Calculated properties

crystal & symmetry & theory & result \\
\hline
scheelite-type BaWO4 & I41/a & r2SCAN & maximum zone-centre vibrational frequency of the computational cell 937.7 cm-1 \\
monoclinic ZnHg$_{3}$Se$_{4}$ & Cm & r2SCAN & maximum zone-centre vibrational frequency of the computational cell 191.3 cm-1; ΔE$_{mix}$ vs. P63mc ZnSe and P63mc HgSe 18.19 meV/atom \\
triclinic Ga$_{2}$Al$_{2}$TeS$_{3}$Se$_{2}$ & P1 & PBEsol & maximum zone-centre vibrational frequency of the computational cell 476.0 cm-1; ΔE$_{mix}$ vs. Cm GaAlS$_{2}$Se and Cm GaAlTe$_{2}$Se 12.94 meV/atom \\
Cu2GaAlSe3S & P1 & HSE06 & maximum zone-centre vibrational frequency of the computational cell 412.7 cm-1; ΔE$_{mix}$ vs. I$\bar{4}$ Cu$_{2}$GaAlSe$_{4}$ and I$\bar{4}$ Cu$_{2}$GaAlS$_{4}$ 4.531 meV/atom \\
monoclinic ZnC$_{4}$H$_{4}$Se$_{4}$ & C2 & r2SCAN & maximum zone-centre vibrational frequency of the computational cell 3067 cm-1 \\
AlO & Immm & r2SCAN & maximum zone-centre vibrational frequency of the computational cell 731.2 cm-1 \\
monoclinic CsKRb$_{3}$F$_{5}$ & Cm & PBEsol & maximum zone-centre vibrational frequency of the computational cell 235.1 cm-1; ΔE$_{mix}$ vs. C2/m CsRb$_{4}$F$_{5}$ and C2/m CsK$_{4}$F$_{5}$ 2.083 meV/atom \\
monoclinic Ba$_{3}$SrHf$_{2}$Se$_{6}$S$_{2}$ & C2 & r2SCAN & maximum zone-centre vibrational frequency of the computational cell 351.9 cm-1; ΔE$_{mix}$ vs. C2 Ba$_{3}$SrHf$_{2}$S$_{8}$ and C2 Ba$_{3}$SrHf$_{2}$Se$_{8}$ -17.24 meV/atom \\
rhombohedral Pt$_{3}$Cd & R$\bar{3}$m & PET-OMAD-S (machine-learned potential) & maximum zone-centre vibrational frequency of the computational cell 188.1 cm-1 \\
rhombohedral TiSHBr & R3m & r²SCAN+D3(BJ) & maximum zone-centre vibrational frequency of the computational cell 1229 cm-1 \\
rock-salt CdSe & - & HSE06 & maximum zone-centre vibrational frequency of the computational cell 152.6 cm-1 \\
cubic NbMnCoGa & F$\bar{4}$3m & MACE-MPA-0 (machine-learned potential) & maximum zone-centre vibrational frequency of the computational cell 258.4 cm-1 \\
orthorhombic Al$_{3}$GaPNAs$_{2}$ & Amm2 & r2SCAN & maximum zone-centre vibrational frequency of the computational cell 602.1 cm-1; ΔE$_{mix}$ vs. Amm2 Al$_{3}$GaN$_{2}$As$_{2}$ and Amm2 Al$_{3}$GaP$_{2}$As$_{2}$ 90.27 meV/atom \\
tetragonal ZrVRu$_{2}$ & P4/mmm & SevenNet-0 (machine-learned potential) & maximum zone-centre vibrational frequency of the computational cell 212.5 cm-1; ΔE$_{mix}$ vs. Pm$\bar{3}$m VRu and Pm$\bar{3}$m ZrRu 91.23 meV/atom \\
monoclinic Rb2KNaPt2C4 & Cm & r2SCAN & maximum zone-centre vibrational frequency of the computational cell 1839 cm-1; ΔE$_{mix}$ vs. P3m1 RbKPtC$_{2}$ and P3m1 RbNaPtC$_{2}$ -0.679 meV/atom \\
tetragonal TiGe$_{3}$O$_{8}$ & P$\bar{4}$m2 & PBEsol & maximum zone-centre vibrational frequency of the computational cell 1066 cm-1 \\
tetragonal Li$_{2}$MgCdAs$_{2}$ & P$\bar{4}$m2 & PBEsol & maximum zone-centre vibrational frequency of the computational cell 366.7 cm-1 \\
MgHfO3 & R3c & SevenNet-l3i5 (machine-learned potential) & maximum zone-centre vibrational frequency of the computational cell 724.1 cm-1 \\
monoclinic AgCNTe & Cm & PET-MAD-S 1.6 (machine-learned potential) & maximum zone-centre vibrational frequency of the computational cell 2179 cm-1 \\
rhombohedral CuAuV$_{2}$O$_{6}$ & R3 & HSE06 & maximum zone-centre vibrational frequency of the computational cell 832.1 cm-1 \\
YLuV2Se8 & I-4 & SevenNet-l3i5 (machine-learned potential) & maximum zone-centre vibrational frequency of the computational cell 329.2 cm-1 \\
orthorhombic BiAsS$_{3}$ & Pmn2$_{1}$ & r²SCAN+D3(BJ)-ATM & maximum zone-centre vibrational frequency of the computational cell 371.4 cm-1 \\
HfZr2Se6 & R-3 & rVV10 & maximum zone-centre vibrational frequency of the computational cell 226.4 cm-1 \\
monoclinic SrIn$_{2}$O$_{4}$ & P2$_{1}$/m & r2SCAN & maximum zone-centre vibrational frequency of the computational cell 587.0 cm-1 \\